Computed values

Compound; Symmetry; Case; Method; Result
MgZn5Se4Te2; P31m, no. 157; -; SevenNet-l3i5 (machine-learned potential); "Voigt–Reuss–Hill shear modulus 17.96 GPa; Young's modulus (Voigt–Reuss–Hill average) 48.08 GPa; c11 73.69 GPa; c12 40.56 GPa; c13 30.99 GPa; c33 94.60 GPa"
InC4O2F2; P-1; -; rev-vdW-DF2; enthalpy of formation -0.85 eV per atom
LaY2Fe9; R-3m; -; PBEsol; cell volume per atom 14.6 A^3/atom
MgLa3Ru; Pm-3m; +0.5% biaxial strain in the (001) plane; HSE06; density of states within about 0.2 eV of the Fermi energy 0.599 states/eV per atom
Sn3Ge2Si7; P3m1, no. 156; +2% biaxial strain in the (11-20) plane; r²SCAN; "lattice parameter a 4.130 Å; unit-cell parameter c 20.40 Å; ρ 3.903 g/cm³; ⟨d_NN⟩ 2.456 Å; d_min(Si–first shell) 2.371 Å; longest Si–X distance (X = first-shell neighbor) 2.646 Å"
Sc2Ni9Ga; P4/mmm, no. 123; +1.2% biaxial strain in the (001) plane; PBEsol; cell volume per atom 11.9 A^3/atom
C4H6I2N2Zn; Cmcm, no. 63; -; RS-DDH; computed E_gap 6.68 eV
Zr3S2Se2Te2; P3m1, no. 156; P3m1 order with 21% unlike pairs; r²SCAN+D3(BJ); cell volume per atom 27.1 A^3/atom
Hf2NiSi2; C2/m, no. 12; +2.4% biaxial strain in the (001) plane; r²SCAN; cell volume per atom 15.9 A^3/atom
Zn2CdS3; Cmc21, no. 36; -; PBEsol; m_h* (harmonic average over directions) 0.394 m0
ZrTeS2; Pm, no. 6; +2% biaxial strain in the (001) plane; rev-vdW-DF2; cell volume per atom 24.2 A^3/atom
Pt5NiPd4; P4/mmm, no. 123; -; TASK; net spin moment 0.45 Bohr magnetons per atom